an O vacancy with added H near the interface of HfO2/SiO2 on Si(001), 0.1 Å into the amorphous SiO2 from interface 1, the upper (001) face of Si against SiO2 by TASK (remark: one site in one model; the same calculation in HSE06 missed its lab check) => (+1/-1) charge transition level above the Si VBM 0.62 eV
an N dangling bond (backed by two Si) with S in place of the N near the interface of Si3N4 on Si(001), 0.4 Å into the amorphous Si3N4 from interface 1 by hybrid DFT (HSE06) (remark: one site in one model; one charge is only metastable; the glass itself may hold the carrier; its depth differs with its charge; this method missed its lab check) => (+2/0) charge transition level above the Si VBM -0.96 eV